Computed values

Sr2SnGeF8 in P4mm by PET-MAD-S 1.6 (machine-learned potential) (remark: doubtful: it includes the strain energy of another functional's geometry) → ΔE_f -3.3 eV/atom
PtPdSi2 in Pm by DFT (PBEsol) → atomic volume 15 Å3/atom
GeSi3C4 in P3m1, -0.75% biaxial strain in the (0001) plane by DFT (PBEsol) → softest optical mode frequency at q = 0 (negative if unstable) 148.3 cm-1, direction-averaged optical dielectric constant 7.358
MnFe6Pt2Pd in P4mm, -0.5% uniaxial strain along [001] by DFT (PBEsol) → unit-cell parameter a 2.712 Å, c-axis length 16.73 Å, mass per unit volume 11.96 g/cc, mean nearest-neighbour (NN) spacing 2.519 Å, smallest first-neighbour distance of manganese 2.389 Å, first-shell Mn bond distance (max.) 2.397 Å